Simulation summary

DFT (r2SCAN) predicts that Ta at the coincidence interface of W(001) with TiN(001) (one solute atom per 0.80 nm², matched at 8:9 surface cells, rotated by 45°, TiN strained by -0.2% and -0.2%) (remark: this method missed its lab check; an idealized interface, with no sites tried inside the TiN) has a Rice-Wang ΔW_sep per solute, solute retained on the cleaved W surface (< 0 embrittling) of -0.50 eV and a solute-induced change in work of separation, with the solute on the W side after fracture of -0.10 J/m2.
r2SCAN+rVV10 gives tetragonal (P42/nmc) ZrO2 with S on 6.25% of the anion sites (stress-free, Zr32O60S4 cell) (remark: the tetragonal cell is distorted, and is tetragonal only on average) a mean Bader charge on S atoms of -1.15 e.
transition-state theory with Eckart tunneling on ωB97M-V//ωB97X-D3(BJ) gives the reaction VOCl₃ + CH₃CH(CH₃)OH → VO(CH₃CH(CH₃)O)Cl₂ + HCl in the gas phase (remark: this method missed its lab check on rates) a log10 k at 100 °C (high-pressure limit, k in cm³ molecule⁻¹ s⁻¹) of -19.5, a log10 k at 200 °C (high-pressure limit, k in cm³ molecule⁻¹ s⁻¹) of -18.7, a log10 k at 300 °C (high-pressure limit, k in cm³ molecule⁻¹ s⁻¹) of -18.1 and a log10 k at 400 °C (high-pressure limit, k in cm³ molecule⁻¹ s⁻¹) of -17.6.
DFT (r2SCAN) gives an O atom (bonded to 2 In and 1 Ga; 3.21 Å from the defect) at an O vacancy with one H 4.2 Å away (charge -1; as H on metal; the missing O was bonded to 2 In and 1 Zn; the metals nearest to the vacant site are In at 1.6 Å, In at 1.8 Å, Zn at 2.2 Å, Zn at 2.6 Å and In at 3.4 Å) in low-density a-InGaZnO₄ (ρ = 5.24 g/cm³) (remark: not checked against measurements; a learned potential made the glass; metals trap two of the electrons, and in HSE06 such forms are almost never as stable as charge +1; without the cell's charged background, about 0.2 eV higher per unit of positive charge; with the core hole its sign may differ) an initial-state chemical shift of the O 1s binding energy from its mean in the defect-free film of 0.11 eV and a change in the atom's initial-state O 1s binding energy on introducing the defect of -0.06 eV.
optB88-vdW//rev-vdW-DF2 gives the reaction Si2H6* → SiH3SiH2* + H* on Si-terminated NiSi2(111) precovered with 9.5 Cl per nm² (1.15 nm² cell) (remark: the same calculation in rev-vdW-DF2 missed its lab check on clean surfaces' barriers; the surface itself rearranges; the layer rearranges into a higher form than its reference, and a lower one may exist) an ETS − EIS, with the adsorbed reactant as initial state of 1.65 eV, a transition-state energy relative to the separately adsorbed products of 1.04 eV and a transition-state energy relative to the gas-phase reactant of 1.27 eV.
RPBE//rev-vdW-DF2 gives the reaction Cu(hfac)2* + O* → Cu(hfac)* + CF3C(O)2CHC(CF3)O* on Cu(111) (hfac: hexafluoroacetylacetonate) (remark: only an estimate, as no saddle converged) an activation energy relative to the separately adsorbed reactants of 1.77 eV.
DFT (r2SCAN) gives interstitial Sb in amorphous La₂O₃ (in the +5 charge state, mean over the most stable site of each cell) (remark: this method missed its lab check; a learned potential made the glass; charge or spin leaves the guest in some cells; an electronic state is unsure) a distance between Sb and the closest atom of 1.97 angstrom.
DD-r2SCAN predicts that Si on C's site next to a vacancy of C in 4H-SiC (P63mc) (on the quasi-cubic site of C and the quasi-cubic site of C, net spin 1 μB at charge -1 and 0 μB at charge -2) (remark: the same atoms are lower as another defect; it has rearranged away from the named sites; the carrier changes its orbital on the way; one vibration describes it poorly; such barriers missed their lab check, and real ones can be far lower) has an electron capture barrier Eb (classical, CCD, initial charge state q = -1) of 0.12 eV, a Marcus electron-capture barrier, q = -1 of 0.01 eV and a non-radiative hole-capture barrier by Marcus theory, starting from charge state -2 of 1.85 eV.
hybrid DFT (HSE06) predicts that near-interfacial V_O defect with one N atom added, a-HfO₂ on a-In₂O₃ (d_int = 5.4 Å (in a-HfO₂, from interface #1)) (remark: one site in one model; the passivant doesn't stay bonded at the defect; the defect moves or rebonds away from this site; a nearby site is lower; a lower state of another sort isn't counted; includes a wider rearrangement of the stack; an unsure charge correction; this method missed its lab check) has a (+5/+4) charge transition level above the a-In₂O₃ VBM of 1.58 eV.
PBEsol on HSE06 geometries predicts that a Sc substitutional on Hf (ScHf) in baddeleyite-type HfO₂ (charge +1, spin 1, about C1 symmetry, nucleus: Sc with 7 O at 2.11 to 2.21 Å, part of the defect, 2.16 Å from the atom with the most spin) (remark: a lower, rearranged state exists) has a spin density integrated over the atom's Voronoi cell of -0.015 electrons.
r2SCAN+rVV10 predicts that a short-circuited ZrN(111)/Zn₀.₆₇Mg₀.₃₃O(0001)/ZrN(111) capacitor with a wurtzite film and Zr-terminated electrodes (rock-salt ZrN contacts strained to fit a film 8 cation layers thick, ordered alloy with the less common cation in zigzag chains, single polarization domain) (remark: not checked against measurements; an interface reacted) has a strain normal to the interface at the film's mid-thickness, taking bulk with the same in-plane lattice as zero of -0.5 %.
r2SCAN+rVV10 gives the reaction Si-H* + Sn(iPr)(NMe2)3 → Si-Sn(iPr)(NMe2)2* + HNMe2 (ligand exchange on a hydrogen-ended surface) on hydrogen-passivated Si(100)-2×1 surface with one H bonded to each dimer Si atom (1.18 nm² supercell) a saddle-point distance R(H···N) of the bond formed in the reaction of 1.35 angstrom, a saddle-point distance R(Sn···Si) of the bond formed in the reaction of 4.36 angstrom, a TS bond length of the scissile Si-H bond of 1.78 angstrom, a TS bond length of the scissile Sn-N bond of 2.12 angstrom and a lower bound on the imaginary barrier frequency ω‡ of 889 1/cm.
hybrid DFT (HSE06) gives a W monovacancy (VW) in tungstenite (WS₂) (P6₃/mmc) (spin-polarized, total moment 1 μB at charge state -1 and 2 μB at charge state -2) (remark: the spin is unsure; an unsure charge correction; such values missed their lab check) a ΔE_rel at q = -1, initial geometry q = -2 of 0.06 eV, a Huang–Rhys factor on the q = -1 potential energy surface, starting from the q = -2 structure of 3.2, a ħω_eff, charge state q = -1, along the -1/-2 configuration coordinate of 20 meV, a ΔE_rel at q = -2, initial geometry q = -1 of 0.06 eV, a Huang–Rhys factor on the q = -2 potential energy surface, starting from the q = -1 structure of 3.1 and a ħω_eff, charge state q = -2, along the -1/-2 configuration coordinate of 18 meV.
rev-vdW-DF2 predicts that a stack of two WSSe monolayers with opposing dipoles (Se-W-S/S-W-Se) in the AbA BcB arrangement (+2% equibiaxial strain, bottom-up stacking notation, uppercase anions) (remark: not checked against measurements; sensitive to the choice of valence shells) has a spacing of the atomic planes bounding the van der Waals gap of 2.983 angstrom.
DFT (r2SCAN) gives cleavage on the (111) plane of BN (F-43m) (cut between atomic planes 1.56 Å apart, with B outermost on one side and N on the other) (remark: may depend on the slab's thickness) an unrelaxed cleavage energy at full separation of 13.168 J/m2.
transition-state theory on r2SCAN+rVV10 predicts that the reaction O-SiH(OH)2* + H2O → O-Si(OH)3* + H2 (co-reactant's ligand exchange; following O-H* + SiH(NMe2)3 → O-SiH(NMe2)2* + HNMe2 and then O-SiH(NMe2)2* + H2O → O-SiH(NMe2)(OH)* + HNMe2 and then O-SiH(NMe2)(OH)* + H2O → O-SiH(OH)2* + HNMe2; the grafted Si is bonded to one O of the surface) on α-cristobalite SiO₂(101) surface with 4.9 single silanol groups/nm² (1.63 nm² supercell) (remark: this method missed its lab check on barriers; a higher saddle may lie on the way) has a log10 of the pseudo-first-order rate constant (s⁻¹) for reaction of a free site with the gas at 1 Torr and 100 °C of -10.2, a log10 of the pseudo-first-order rate constant (s⁻¹) for reaction of a free site with the gas at 1 Torr and 200 °C of -7.6, a log10 of the pseudo-first-order rate constant (s⁻¹) for reaction of a free site with the gas at 1 Torr and 300 °C of -5.9, a log10 of the pseudo-first-order rate constant (s⁻¹) for reaction of a free site with the gas at 1 Torr and 400 °C of -4.7, a log10 of the rate constant (s⁻¹) for reaction from the adsorbed state at 100 °C of -8.8 and a log10 of the rate constant (s⁻¹) for reaction from the adsorbed state at 200 °C of -4.3.
DFT (r2SCAN) predicts that an In atom (bonded to 5 O; to 4 O without the defect; 3.12 Å from the defect) at interstitial H (charge -1; as H on metal; nearest metals Zn at 1.7 Å, In at 2.2 Å, In at 2.4 Å, Zn at 3.1 Å and In at 3.1 Å) in amorphous In-Zn mixed oxide with a molar In-to-Zn ratio of 5:1 (remark: not checked against measurements; a learned potential made the glass; usually not the lowest form at this charge; includes a lasting rearrangement of the glass; without the cell's charged background, about 0.2 eV higher per unit of positive charge; with the core hole its sign may differ) has an initial-state chemical shift of the In 1s binding energy from its mean in the defect-free film of -0.14 eV and a change in the atom's initial-state In 1s binding energy on introducing the defect of -0.04 eV.
RPBE on r2SCAN geometries predicts that Pd migration by the vacancy mechanism in NbN (P-6m2) (on Nb's site, paired with a vacancy of Nb) (remark: not checked against measurements) has an impurity–vacancy binding energy (positive if attractive) of 0.17 eV.
DFT (r2SCAN) gives a Ni substitutional on Mo (NiMo) in cubic AlMo₃ (Pm3̄n) (remark: not checked against measurements) a solution energy of Ni relative to bulk Ni and bulk Mo of 1.25 eV.
rev-vdW-DF2//r2SCAN+rVV10 predicts that the ligand transfer Cl* + H(Me2amd) → Me2amd* + HCl (Me2amd = N,N'-dimethylacetamidinate), which hands Me2amd to a top Ga atom (originally bonded to 3 N and 2 Cl) on 3/4-ML Cl-covered GaN(0001) (ML = one Cl per top Ga) (1.05 nm² surface cell) (remark: not checked against measurements; the polar slab has an unscreened field) has an E_ads before reaction (negative = bound) of -0.42 eV, an energy of the separated products relative to the separated reactants of 0.55 eV, a reaction energy to the adsorbed products, referenced to the separated reactants, excluding desorption of 0.98 eV and a ΔEr between separated reactants and separated products, surface in its lowest-lying structure found of 0.42 eV.
r2SCAN on r2SCAN+rVV10 geometries predicts that a C atom (in C5H13AlO; bonded to H, O and 2 C) of reacted AlMe2(OiPr) (turned into C5H14AlO2 (with OH from the slab, on Si)) on OH/H-terminated Si₀.₅Ge₀.₅(100) (OH on Si and H on Ge of each dimer, alternating sides along the row) (0.82 nm⁻² coverage) (remark: one random arrangement of the alloy; other products may be lower; less sure, as electrons probably drifted into a level that the hole pulls down) has a Bader charge of C with the core hole (hole charge included) of -0.65 e and a core-hole-induced increase in the adsorbate's Bader electron count (overestimates CT) of 0.20.
ωB97M-V/SMD//B3LYP-D4 predicts that Si–N bond scission by aqueous HF/HCl in the SiN_x model cluster Si(OH)F₂-NHSiH₃ (associative route in 1 M pre-associated etchant with 3 extra explicit solvent waters) (remark: this method missed its lab check) has an electronic energy of the pre-reaction complex with respect to the separated reactants of -43.0 kJ mol⁻¹, an E_elec rel. to isolated reactants (TS1, Si-F formation/H transfer) of -24.9 kJ mol⁻¹, an E_elec rel. to isolated reactants (INT, adduct) of -108.1 kJ mol⁻¹ and an Eel(product complex) − Eel(separated reactants) of -136.4 kJ mol⁻¹.
hybrid DFT (HSE06) gives a Ga substitutional on Sb (GaSb) in monoclinic BiSbTe₃ (P2/m) (ordered structure, atoms exchanged with the bulk elements) (remark: an unsure finite-size correction; a lower state may be missing; not checked against measurements) a formation energy (charge -2, Fermi level at VBM) of 0.71 eV.
r2SCAN+rVV10 gives an N atom (in C4H13N2Si; bonded to 2 C and Si) of the adsorbed product of the step N-SiH2(NEt2)* + NH2 → N-SiH(NH2)(NEt2)* + H (earlier: SiH2(NEt2)2 binds at N-H and loses NEt2 as HNEt2) on β-Si₃N₄(0001) (6.0 NH₂/nm², 6.0 NH/nm²) (0.67 nm⁻² coverage) (remark: the product may have lower forms) a N-C bond distance of 1.46 angstrom, a N-Si bond distance of 1.72 angstrom and a z coordinate relative to the highest non-hydrogen atom of the slab without adsorbate of 2.5 angstrom.
BEEF-vdW on rescaled rev-vdW-DF2 geometries predicts that the Hf_Si defect 1.9 Å beneath the Co/Si-terminated (110) surface of CoSi₂ (remark: the same calculation in rev-vdW-DF2 missed its lab check on pure metals) has an E_sub (Hf replacing Si, solid Hf and Si as references) of 0.20 eV and a segregation energy E_seg with respect to the same type of site at a depth of 3.8 Å (negative if this site is favoured) of -0.15 eV.
optB88-vdW//rev-vdW-DF2 gives CH₃ adsorbed on Ir(211) precovered with hexafluoroacetylacetonate at 1.6 per nm² (1.82 nm² cell, hfac: hexafluoroacetylacetonate) (remark: the same calculation in rev-vdW-DF2 missed its lab check on clean surfaces; the clean surface's cell may differ in width) an E_ads − E_ads(clean surface), positive if weaker of -0.06 eV.
optB88-vdW//rev-vdW-DF2 gives HCOOH adsorbed on Mo(321) precovered with 1.8 acac per nm² (1.67 nm² cell, acac: acetylacetonate) (remark: the same calculation in rev-vdW-DF2 missed its lab check on clean surfaces; the layer has a lower arrangement that the search missed; the clean surface's cell may differ in width) an E_ads − E_ads(clean surface), positive if weaker of -0.02 eV.
DFT (r2SCAN) gives an N dangling bond (backed by three Ga) with added F near the interface of Al2SiO5 on GaN(0001) (1.2 Å into the GaN from interface 2, the N face, (000-1), of GaN against Al2SiO5) (remark: one site in one model; the site was built around H, so may be tight; a lower structure may be missing; the passivant doesn't stay bonded at the defect; the defect moves or rebonds away from this site; its depth differs with its charge; not checked against measurements) a binding energy of F relative to a free F atom (positive if bound), charge state -1 before and after binding of 4.05 eV, a binding energy relative to an isolated F atom (positive if bound) with the Fermi level at the valence band maximum of GaN of 3.21 eV, an Eb vs. free F atom (EF = Ev + Eg/2 in GaN, > 0 if bound) of 4.05 eV and a F binding energy relative to the gas-phase atom (positive when bound, electron chemical potential at the GaN CBM) of 5.06 eV.
RPBE//r2SCAN+rVV10 gives the reaction CCTBA → CO* + C11H10Co2O5* (dissociative adsorption) on clean (111) surface of Rh (0.99 nm² surface cell) (remark: r2SCAN+rVV10 missed its lab check on barriers; its electronic state is in doubt; other bonds change too; r2SCAN+rVV10's magnetism here may be an artefact) a backward reaction barrier of 1.74 eV.
r2SCAN+rVV10 gives the reaction La-O + CH3OH → La-OCH3 + H-O of one molecule with one La-O bond in non-crystalline LaAlO₃ (one typical reaction site, bond length 2.33 Å, first shell of the attacked La: 7 O, of the leaving O: 1 Al and 2 La at 98° and 131° to the bond) (remark: not checked against measurements; a learned potential made the glass; other bonds change too; the search is unsure in glasses with a metal; includes a lasting rearrangement of the glass) a ΔE(free molecule + empty glass → pre-reaction complex) of 0.88 eV.
DFT (r2SCAN) predicts that hexagonal Ru (P6₃/mmc) (under [21̄1̄3] uniaxial tensile stress) has a minimum acoustic wave modulus ρv_min² (5% strain in tension) of 141.3 GPa.
DFT (r2SCAN) predicts that an O atom (neighbours Zn at 1.91 Å (which has 3 O), Ga at 1.92 Å (4 O), In at 2.22 Å (6 O), Zn at 2.30 Å (3 O); 2.72 Å from the defect) at an O vacancy holding one H (charge -1; as H on metal; the missing O was bonded to 1 In and 3 Zn; nearest metals Zn at 1.7 Å, In at 1.8 Å, Zn at 2.2 Å, Zn at 2.5 Å and Zn at 3.5 Å) in amorphous phase of In-Ga-Zn-O with 1:1:2 cation stoichiometry (remark: not checked against measurements; a learned potential made the glass; it may ionize in a larger cell; metals trap two of the electrons, and in HSE06 such forms are almost never as stable as charge +1; without the cell's charged background, about 0.2 eV higher per unit of positive charge; with the core hole its sign may differ) has an initial-state chemical shift of the O 1s binding energy from its mean in the defect-free film of 0.44 eV and a change in the atom's initial-state O 1s binding energy on introducing the defect of 0.30 eV.